[r2SCAN+rVV10] Si0.5Ge0.5(100)-(2×1):H (one H per dimer atom), etch step (*Si)GeF3 + HF(g) → *SiH + GeF4(g) (HF breaking the last Ge-Si back bond; once the site has reacted with 2 HF), scission of the 2.39 Å bond at the Ge with starting bonds Ge-F 1.73, 1.75, 1.75 Å and Ge-Si 2.39 Å, in-plane cell area 1.22 nm² (remark: may include the relief of strain in an etched pit; one random arrangement of the alloy): outward surface dipole change per cell from before to after the step, with any gas-phase product removed = 0.39 e Å
[r2SCAN+rVV10] α-cristobalite SiO2(101) with 4.9 single silanols per nm², reaction O-SiH2I* + N2O → O-SiHI(OH)* + N2 (oxidant's insertion; following O-H* + SiH2I2 → O-SiH2I* + HI; the grafted Si is bonded to one O of the surface), 1.63 nm² cell: outward dipole moment change Δμ per cell after the reaction step, relative to the surface before it, excluding any gas-phase product = -0.11 e Å